{"formula": "C₁₄H₂₀CoCuN₄O₁₂", "sg": "No. 2", "xc": "r²SCAN+rVV10", "shear modulus μ [GPa]": 7.4, "E-modulus [GPa]": 20.1, "Poisson's coefficient ν": 0.36, "D_calc [g/cc]": 2.01, "B [GPa]": 21.7, "A^U": 4.7}